| Compound | Symmetry | System | Method | Remark | Result |
|---|---|---|---|---|---|
| Al(CH2CHCH2)I* dissociation to Al(CH2CHCH2)* + I* on the RhAl(110) surface exposing both Al and Rh | - | - | rev-vdW-DF2 | this method missed its lab check; DFT didn't follow the whole path | activation barrier relative to the adsorbed reactant 0.10 eV |
| amorphous In-Ga oxide (In:Ga = 1:1) | - | O vacancy holding one H (charge 0; as H on metal; the missing O was bonded to 3 In; nearest metals In at 1.9 Å, In at 2.1 Å, Ga at 3.2 Å, In at 3.3 Å and In at 3.5 Å) | HSE06 on r2SCAN geometries | not checked against measurements; a learned potential made the glass; it may ionize in a larger cell; this form is never the stable one in HSE06 | rms width of the whole ESR spectrum from In, Ga and H hyperfine coupling 857.9 mT; rms width of the whole ESR spectrum from In, Ga and H hyperfine coupling with the dominant nucleus omitted 16.2 mT; effective fraction of the ~180-atom cell over which the spin is delocalised (participation ratio) 0.019 |
| amorphous oxide with a metal composition of In:Ga:Zn = 1:1:4 | - | Ga atom (bonded to 4 O; 3.12 Å from the defect) at interstitial H (charge +1; as a hydroxyl; nearest metals Ga at 2.4 Å, Zn at 2.6 Å, In at 2.6 Å, Ga at 3.1 Å and Ga at 3.5 Å) | LAK on r2SCAN geometries | such values missed their lab check; a learned potential made the glass | ⁷¹Ga quadrupolar coupling constant C_Q 13.8 MHz |
| a-InGaZnO4 | - | O atom (of a hydroxyl; neighbours Ga at 2.02 Å (which has 6 O), In at 2.23 Å (5 O), In at 2.48 Å (5 O); H at 0.981 Å; 0.98 Å from the defect) at interstitial H (charge +1; as a hydroxyl; nearest metals In at 2.3 Å, Ga at 2.4 Å, In at 2.5 Å, Ga at 2.6 Å and Ga at 2.9 Å) | LAK with a full core hole on r2SCAN geometries | such values missed their lab check; a learned potential made the glass | change in oxygen K-edge X-ray absorption onset energy from that of the same atom without the defect 2.08 eV; shift in the center of gravity of the O K-edge absorption relative to the same atom without the defect 1.11 eV |
| HfSiO4 | I41/amd | B on Si's site, charge 0, spin 1/2, about Cs symmetry, nucleus: B with 4 O at 1.45 to 1.63 Å, part of the defect, 1.63 Å from the atom with the most spin | HSE06 | in a test radical the isotropic part was over 25% off the all-electron value | ¹¹B Fermi contact term A_iso -13.4 MHz; axial part b of the boron-11 hyperfine tensor (where A∥ = a + 2b) 2.85 MHz |
| a-Si3N4 with 4.3 NH2/nm² and 4.3 NH/nm² | - | tris(acetylacetonato)ruthenium adsorbed, 2.33 nm² cell | HSE06-D3(BJ)//r2SCAN+rVV10 | not checked against measurements; one patch of a glass that a learned potential made; the slab has a lower form | adsorption energy for molecular (undissociated) adsorption, negative if favorable -1.31 eV |
| interstitial O in non-crystalline In-Ga oxide of metal ratio In:Ga = 1:2 | - | at a site where it rests at charge 0 as a peroxide ion, with O bonded to Ga at 2.01 Å, Ga at 2.10 Å, In at 2.45 Å, and O bonded to Ga at 1.94 Å, In at 2.33 Å, Fermi level at the conduction band minimum, against ½O2 | DD-PBE0 | a learned potential made the glass; not checked against measurements, and a related check on crystals missed; a single hole may be bound too weakly; one site in one model | charged-state formation energy (q = -1) -0.19 eV |
| N-N bond scission in adsorbed N2 to give 2 N* on Mo(110) precovered by 10.7 F nm⁻² | - | 1.12 nm² cell | harmonic transition-state theory on r2SCAN+rVV10//rev-vdW-DF2 | the same calculation in rev-vdW-DF2 missed its lab check on clean surfaces' barriers; the layer has a lower arrangement that the search missed; the layer rearranges into a higher form than its reference, and a lower one may exist; any barrier to entering the layer is left out | log10 of the reactive sticking coefficient at 300 °C, neglecting site blocking by the layer -0.4 |
| TiF4/a-SiO2 with 4.1 surface OH groups per nm² | - | coverage 0.69 per nm², intact | ωB97M-V//r2SCAN+rVV10 | the same calculation in r2SCAN+rVV10 missed its lab check; one small patch, and a learned potential made the glass; the surface is metastable, as it has a lower form | adsorption energy, negative when adsorption is favourable -1.05 eV |
| HfO2 | Pca21 | C on O's site next to Mg on Hf's site, in its lowest form at each charge | HSE06 | its two charges lie on unlike sites or axes; not checked against measurements | Fermi level above EV at which the stable charge state changes between +4 and +2, for a hydrostatic volume change of -1.5% 2.365 eV; Fermi level above EV at which the stable charge state changes between +4 and +2, for a hydrostatic volume change of +1.5% 2.416 eV; (+4/+2) charge transition level above the VBM at -2% biaxial strain in the (001) plane 2.279 eV; (+4/+2) charge transition level above the VBM at +2% biaxial strain in the (001) plane 2.513 eV; thermodynamic transition level ε(+4/+2) relative to the valence band maximum, uniaxial stress along [100] giving -1% strain 2.349 eV; thermodynamic transition level ε(+4/+2) relative to the valence band maximum, uniaxial stress along [100] giving +1% strain 2.429 eV |
| gas-phase reaction AlH(CH3)2 → Al(CH2)(CH3) + H2 | - | - | PBE0-D3(BJ) | not checked against measurements | enthalpy of reaction at 298 K 277.2 kJ mol⁻¹; ΔS_rxn (298 K, 1 bar) 118 J/(mol K) |
| TiSi2 (Strukturbericht C54), (113) twin boundary, P on Si site | - | substituting for Si 1.6 Å from the boundary plane, one solute atom per 0.72 nm², with a the shortest axis and c the longest | r2SCAN | not checked against measurements | solute segregation energy, referenced to a substitutional site in bulk TiSi2 (negative values favour segregation) -0.02 eV |
| cubic BAs | F-43m | Mg migration by the interstitial mechanism, path: the lowest for long-range travel, charge +2 | r2SCAN | not checked against measurements | activation energy for migration under hydrostatic strain, volume change -1.5% 2.155 eV; activation energy for migration under hydrostatic strain, volume change +1.5% 2.047 eV; migration energy at -2% biaxial strain in the (001) plane for the most favorable orientation 2.204 eV; migration energy at +2% biaxial strain in the (001) plane for the most favorable orientation 1.982 eV; diffusion barrier for the most favourable orientation under uniaxial [110] loading, strain -1% 2.078 eV; diffusion barrier for the most favourable orientation under uniaxial [110] loading, strain +1% 2.026 eV |
| Si | - | gold-carbon pair (AuSi–CSi), charge -1, C3v symmetry, local vibrational mode: the only one, 2-fold degenerate | r2SCAN | - | kinetic energy distribution (KED) fraction for the C atom in the defect 0.79; fraction of the mode's kinetic energy on a Si atom 1.92 Å from the defect's C atom 0.07; mode KE fraction on one Si at 1.93 Å from defect C (higher of 2 values) 0.07; kinetic energy fraction of the mode localized on the smaller contributor of the 2 Si neighbors at 1.93 Å from the defect C 0.07 |
| O in place of one N atom 4.3 Å below the TiN(100) surface | - | - | rev-vdW-DF2 | run without spin, though it may be magnetic | O z-coordinate relative to the top atoms of the clean slab (positive towards vacuum) -4.30 Å; Δr(O) relative to the lattice site 0.00 Å; distance between O and the closest Ti atom 2.17 Å; QTAIM charge of O -1.39 e; Δr_max (host atoms) 0.09 Å |
| gas-phase electron-impact dissociative ionization BHBr2 + e⁻ → H⁺ + BBr2 + 2e⁻ | - | - | CCSD(T)//ωB97X-D3(BJ) | not checked against measurements | thermochemical threshold Eth(0 K) 17.99 eV |
| triply charged cation [Fe(NH2OH)(H2O)5]³⁺ in water | - | octahedral, sextet, ligand bound by 1 O on N, protonated at amine N; ligand, in any protonation state: hydroxylamine | B3LYP-D4/C-PCM with no outer waters | - | highest vibrational wavenumber in the harmonic approximation 3800 cm⁻¹ |
| aqueous cleavage of the Si-O bond of Si-OH at a corner of the cage Si4O6, whose other corners bear H (a cluster model of SiO2) by H3PO4 | - | 3 further explicit waters, etchant at 1 mol/L, associative path | ωB97M-V/SMD//B3LYP-D4 | this method missed its lab check | electronic energy of the reactant complex relative to the isolated reactants -46.7 kJ mol⁻¹; electronic energy of the first saddle point (Si–O bond formation) measured from the separated reactants -32.0 kJ mol⁻¹; relative electronic energy of the first intermediate (adduct, separated reactants = 0) -29.5 kJ mol⁻¹; electronic energy of TS2 (H transfer) relative to the separated reactants -23.9 kJ mol⁻¹; electronic energy of the second intermediate (adduct) relative to the isolated reactants -30.5 kJ mol⁻¹; electronic energy change from the separated reactants to transition state 3 (Si-O bond dissociation) -19.0 kJ mol⁻¹ |
| monoclinic ZrO2 | P21/c | Cl on O's site next to interstitial H, charge 0, at a 3-fold site of O, C1 symmetry | RPBE at r2SCAN's lattice | - | shortest H–Zr bond length at the defect (72-site supercell, single k-point) 1.956 Å |
| Sc,Cl-codoped polar orthorhombic ZrO2 (Pca2₁) with Sc on 3.12% of cation sites and Cl on 1.56% of anion sites | - | stress-free, one quasi-random Zr31ScO63Cl cell | r2SCAN+rVV10 | - | V per cation 34.13 Å³; average polar anion displacement relative to the fluorite structure 0.297 Å |
| HfO2:Eu (Pca2₁, 12.5% cation-site substitution, 3.12% of O sites vacant for charge balance) | - | stress-free, one quasi-random Hf28Eu4O62 cell | LDA | not checked against measurements | isotropic aggregate bulk modulus, (KV + KR)/2 219 GPa; shear modulus (Voigt–Reuss–Hill average) 92 GPa |
| ordered In0.75Al0.25As | P-43m | tin dopant on an arsenic site (SnAs), an ordered alloy | DD-RSH-CAM | spin-orbit coupling matters here, and is left out; this method missed its lab check | donor level (+1/0) above Ev 0.16 eV; donor level (+1/0) below Ec 0.99 eV; acceptor level (0/-1) above Ev 0.57 eV; acceptor level (0/-1) below Ec 0.59 eV |
| WBr4 adsorbed on Si-terminated tetragonal WSi2(112) | - | - | detailed balance with unit sticking on r2SCAN+rVV10//rev-vdW-DF2 | the same calculation in rev-vdW-DF2 missed its lab check on binding energies; the surface itself rearranges | desorption rate constant at 200 °C, log10(k/s⁻¹) -13.7; desorption rate constant at 300 °C, log10(k/s⁻¹) -8.2; desorption rate constant at 400 °C, log10(k/s⁻¹) -4.3 |
| amorphous oxide with a metal composition of In:Ga:Zn = 1:3:6 | - | O atom (bonded to 4 Zn; 3.35 Å from the defect) at an O vacancy (charge 0; the missing O was bonded to 1 Ga and 2 Zn; nearest metals Ga at 1.5 Å, Zn at 1.6 Å, Zn at 2.6 Å, Ga at 2.9 Å and Zn at 3.7 Å) | LAK on r2SCAN geometries | such values missed their lab check; a learned potential made the glass; includes a lasting rearrangement of the glass | ¹⁷O C_Q -2.72 MHz |
| *CCHCHO → *CHCHC + *O over Ir(111) | - | - | RPBE//rev-vdW-DF2 | not checked against measurements | reaction energy for separately adsorbed reactants and products 0.44 eV |
| one added water molecule (whole or as two hydroxyls) in amorphous In-Zn oxide (In:Zn = 2:1) | - | at a site beside a void where it rests at charge 0 as two hydroxyls, with O bonded to Zn at 1.94 Å, In at 2.18 Å, Zn at 2.23 Å, and O bonded to Zn at 2.20 Å, In at 2.20 Å, In at 2.21 Å, Fermi level at the conduction band minimum, against water vapour | r2SCAN | a learned potential made the glass; not checked against measurements, and a related check on crystals missed; without dispersion; one site in one model | charged-state formation energy (q = 0) -0.81 eV |
| NiSi | Pnma | palladium impurity atoms dissolved, rich limits set by the pure elements or spontaneous vacancies, ignoring other compounds | optB86b-vdW on r2SCAN geometries | not checked against measurements | activation energy for interstitial diffusion at equilibrium under Ni-rich conditions, referenced to the most stable site 3.09 eV; activation energy for interstitial diffusion at equilibrium under Si-rich conditions, referenced to the most stable site 3.99 eV |
| gas-phase reaction ZnCl(OtBu) → ZnCl + OtBu | - | - | a collision-limit estimate on CCSD(T)//PBE0-D3(BJ) | not checked against measurements | common logarithm of an upper bound on the high-pressure-limit rate constant in s⁻¹ at 200 °C -23.4; common logarithm of an upper bound on the high-pressure-limit rate constant in s⁻¹ at 300 °C -16.1; common logarithm of an upper bound on the high-pressure-limit rate constant in s⁻¹ at 400 °C -10.9 |
| thermal ALD of IrSi on Si-terminated IrSi(011) (axes b < a < c) from Ir(acac)(CO)2, then SiH3CH3 | - | doses: 10 Pa for 2 s then 100 Pa for 10 s, with 5 s purges, acac: acetylacetonate | a mean-field microkinetic model on rev-vdW-DF2 (worse than guessing on published processes) | this model missed its lab check; growth from the precursor alone may be false; the precursor already loosens a ligand as it lands; the model has no sink for the precursor's carbon, so any that stays limits growth; saturation is unsure, as dense layers rebuild the surface; self-limited growth, off the film's composition, with solid C favoured | net Ir atom uptake per ALD cycle at 300 °C 6.1 atoms/nm²; net Si atom uptake per ALD cycle at 300 °C 10 atoms/nm² |
| five-coordinate site of GaF3(01-12) | - | reaction Ga(acac)* + F* + Hacac(g) → Ga(acac)2* + HF(g) at a top Ga atom (originally bonded to 5 F), 2.01 nm² cell | RPBE//r2SCAN+rVV10 | not checked against measurements; a state may be metastable | reaction energy ΔE for taking up the ligand 1.90 eV |
| amorphous oxide with a metal composition of In:Ga:Zn = 4:1:1 | - | O atom (bonded to 2 In and 2 Ga; 3.85 Å from the defect) at an O vacancy (charge +2; the missing O was bonded to 4 In; nearest metals In at 2.3 Å, In at 2.3 Å, In at 2.5 Å, In at 2.6 Å and Ga at 3.7 Å) | r2SCAN | not checked against measurements; a learned potential made the glass; without the cell's charged background, about 0.2 eV higher per unit of positive charge; with the core hole its sign may differ | initial-state O 1s binding energy relative to the average for oxygen in the defect-free film 0.46 eV; O 1s binding energy shift without final-state effects, relative to the same atom in the absence of the defect 0.31 eV |
| pseudomorphic In0.5Ga0.5As on InP(001) | - | model's 24 Ga atoms bonded to four As in the In0.5Ga0.5As in a stack | PBEsol on HSE06 geometries | atoms' shifts narrowly missed their lab check; one small model of the interface; the alloy is an ordered stand-in | mean initial-state Ga 2p binding energy shift relative to the average in the In0.5Ga0.5As interior 0.00 eV; lowest initial-state shift ΔEB of the Ga 2p level relative to its mean in the interior of the In0.5Ga0.5As -0.01 eV; highest initial-state Ga 2p core-level shift with respect to the mean in the In0.5Ga0.5As interior 0.01 eV |